Task: estimate the GGA-PBE result for rhombohedral BaCO$_{3}$ [R3m].
Answer: density 4.18 g/cm³, decomposition energy ΔE$_{d}$ (compound minus competing phases) 22 meV/atom and cohesion energy 6.09 eV atom⁻¹
As measured, BaCO3 (orthorhombic, Pnma) has a density of 4.27 g/cm³ (given as specific gravity).

Task: estimate the r²SCAN+rVV10 result for rhombohedral Cs$_{4}$BiSbCl$_{12}$ [R$\bar{3}$m].
Answer: density 3.77 g/cm³, decomposition energy ΔE$_{d}$ (compound minus competing phases) 13 meV/atom and cohesion energy 3.07 eV atom⁻¹

Task: estimate the r²SCAN+U result for tetragonal CaMoF$_{6}$ [P4/mnc].
Answer: density 2.83 g/cm³ and decomposition energy ΔE$_{d}$ (compound minus competing phases) -33 meV/atom

Q: What does r²SCAN+U give for tetragonal LiFeF$_{4}$ [I$\bar{4}$]?
A: The density is 1.59 g/cm³ and the decomposition energy ΔE$_{d}$ (compound minus competing phases) is 153 meV/atom.

Task: estimate the r2SCAN meta-GGA result for Ba2GdCu3O7 [Pmmm].
Answer: density 7.04 g/cm³, decomposition energy ΔE$_{d}$ (compound minus competing phases) 5 meV/atom, cohesion energy 5.08 eV atom⁻¹ and density of states at the Fermi energy 0.20 per eV per atom

Q: What does GGA-PBE give for HoAuGe [P63mc]?
A: The density is 11.48 g/cm³, the decomposition energy ΔE$_{d}$ (compound minus competing phases) is -77 meV/atom and the density of states at the Fermi energy is 0.14 per eV per atom.

Q: What does r2SCAN meta-GGA give for monoclinic Li$_{2}$MgHfO$_{4}$ [P2/m]?
A: The density is 5.85 g/cm³, the decomposition energy ΔE$_{d}$ (compound minus competing phases) is 63 meV/atom and the cohesion energy is 5.76 eV atom⁻¹.

Q: What does GGA-PBE give for monoclinic KAlS$_{2}$ [C2/c]?
A: The density is 1.92 g/cm³ and the cohesion energy is 3.91 eV atom⁻¹.

Q: What does r2SCAN meta-GGA give for perovskite YRuO$_{3}$?
A: The density is 6.91 g/cm³, the decomposition energy ΔE$_{d}$ (compound minus competing phases) is 76 meV/atom and the cohesion energy is 6.23 eV atom⁻¹.

Task: estimate the r²SCAN+U result for RbCuMnF6 [P-1].
Answer: density 3.88 g/cm³ and decomposition energy ΔE$_{d}$ (compound minus competing phases) 97 meV/atom

Task: estimate the r2SCAN meta-GGA result for Ca2MgAg [Fm-3m].
Answer: density 3.16 g/cm³, decomposition energy ΔE$_{d}$ (compound minus competing phases) 95 meV/atom, cohesion energy 2.31 eV atom⁻¹ and density of states at the Fermi energy 0.85 per eV per atom

Task: estimate the r²SCAN+rVV10 result for Rb2NaBiCl6 [Fm-3m].
Answer: density 3.35 g/cm³, decomposition energy ΔE$_{d}$ (compound minus competing phases) 34 meV/atom and cohesion energy 3.19 eV atom⁻¹

Task: estimate the r2SCAN meta-GGA result for SrNiF4 [Cmc21].
Answer: density 4.61 g/cm³, decomposition energy ΔE$_{d}$ (compound minus competing phases) 12 meV/atom and cohesion energy 4.90 eV atom⁻¹

Task: estimate the r2SCAN meta-GGA result for LiTi2V2O6 [C2/m].
Answer: density 4.65 g/cm³, decomposition energy ΔE$_{d}$ (compound minus competing phases) 14 meV/atom and cohesion energy 6.20 eV atom⁻¹

Q: What does r2SCAN meta-GGA give for orthorhombic Ca$_{6}$MgAg$_{2}$ [Immm]?
A: The density is 2.69 g/cm³, the decomposition energy ΔE$_{d}$ (compound minus competing phases) is 10 meV/atom, the cohesion energy is 2.39 eV atom⁻¹ and the density of states at the Fermi energy is 0.88 per eV per atom.

Task: estimate the r²SCAN+U result for triclinic Cs$_{2}$NiReO$_{6}$ [P$\bar{1}$].
Answer: density 4.81 g/cm³ and decomposition energy ΔE$_{d}$ (compound minus competing phases) 83 meV/atom

Q: What does r2SCAN meta-GGA give for InVI3 [R3c]?
A: The density is 5.07 g/cm³, the decomposition energy ΔE$_{d}$ (compound minus competing phases) is 111 meV/atom and the cohesion energy is 2.80 eV atom⁻¹.

Q: What does r2SCAN meta-GGA give for tetragonal Tl$_{3}$Cu$_{4}$Te$_{4}$ [I4/mmm] (spin-restricted)?
A: The density is 8.01 g/cm³, the cohesion energy is 2.98 eV atom⁻¹ and the density of states at the Fermi energy is 0.463 per eV per atom.

Task: estimate the r2SCAN meta-GGA result for V4Al [I4/mmm].
Answer: density 5.43 g/cm³, decomposition energy ΔE$_{d}$ (compound minus competing phases) 15 meV/atom, cohesion energy 4.66 eV atom⁻¹ and density of states at the Fermi energy 0.59 per eV per atom

Task: estimate the r2SCAN meta-GGA result for rhombohedral HfTi$_{2}$Ni$_{9}$ [R3m].
Answer: density 9.41 g/cm³, decomposition energy ΔE$_{d}$ (compound minus competing phases) 15 meV/atom, cohesion energy 5.26 eV atom⁻¹ and density of states at the Fermi energy 0.26 per eV per atom

Task: estimate the r2SCAN meta-GGA result for tetragonal Ni$_{2}$GaSi$_{3}$ [P$\bar{4}$m2].
Answer: density 5.65 g/cm³, decomposition energy ΔE$_{d}$ (compound minus competing phases) -18 meV/atom, cohesion energy 4.74 eV atom⁻¹ and density of states at the Fermi energy 0.17 per eV per atom

Q: What does r2SCAN meta-GGA give for cubic NaLuAg$_{6}$O$_{8}$ [Pm$\bar{3}$]?
A: The density is 7.59 g/cm³, the decomposition energy ΔE$_{d}$ (compound minus competing phases) is 36 meV/atom, the cohesion energy is 3.71 eV atom⁻¹ and the density of states at the Fermi energy is 0.39 per eV per atom.

Q: What does r²SCAN+D4 give for LiOH·2H2O [P1]?
A: The density is 1.57 g/cm³ and the decomposition energy ΔE$_{d}$ (compound minus competing phases) is 31 meV/atom.

Q: What does r2SCAN meta-GGA give for tetragonal ordered Na$_{0.5}$Li$_{0.5}$ZnN [P$\bar{4}$m2]?
A: The density is 4.79 g/cm³, the decomposition energy ΔE$_{d}$ (compound minus competing phases) is 167 meV/atom and the cohesion energy is 2.61 eV atom⁻¹.

Task: estimate the r2SCAN meta-GGA result for orthorhombic MgZr$_{2}$N$_{3}$ [Immm].
Answer: density 5.94 g/cm³, decomposition energy ΔE$_{d}$ (compound minus competing phases) 14 meV/atom, cohesion energy 6.30 eV atom⁻¹ and density of states at the Fermi energy 0.20 per eV per atom

Q: What does r2SCAN meta-GGA give for tetragonal KCoH$_{8}$ [I$\bar{4}$m2]?
A: The density is 1.80 g/cm³ and the cohesion energy is 2.46 eV atom⁻¹.

Q: What does r²SCAN+rVV10 give for hexagonal Li$_{5}$AgAs$_{2}$ [P$\bar{6}$m2]?
A: The density is 3.69 g/cm³, the decomposition energy ΔE$_{d}$ (compound minus competing phases) is 11 meV/atom and the cohesion energy is 2.85 eV atom⁻¹.

Task: estimate the r2SCAN meta-GGA result for rhombohedral RbLaI$_{2}$Br$_{2}$ [R$\bar{3}$m].
Answer: density 4.17 g/cm³, decomposition energy ΔE$_{d}$ (compound minus competing phases) 69 meV/atom and cohesion energy 3.59 eV atom⁻¹

Q: What does r2SCAN meta-GGA give for TiC [P63/mmc]?
A: The density is 4.90 g/cm³, the cohesion energy is 7.07 eV atom⁻¹ and the density of states at the Fermi energy is 0.14 per eV per atom.
In experiments on TiC (Fm-3m), the cohesive energy is 7.07 eV per atom (sum of elemental cohesive energies and formation heat). In experiments on TiC (fcc, Fm-3m), the density is 4.93 g/cm³.

Task: estimate the r²SCAN+U result for trigonal Na$_{3}$CrF$_{6}$ [P$\bar{3}$1c].
Answer: density 2.91 g/cm³ and decomposition energy ΔE$_{d}$ (compound minus competing phases) 15 meV/atom

Q: What does r²SCAN+U give for orthorhombic Fe$_{2}$VO$_{5}$ [Cmc2$_{1}$]?
A: The density is 4.47 g/cm³ and the decomposition energy ΔE$_{d}$ (compound minus competing phases) is 45 meV/atom.

Q: What does r²SCAN+U give for orthorhombic MnPa$_{2}$O$_{6}$ [Immm]?
A: The density is 9.00 g/cm³.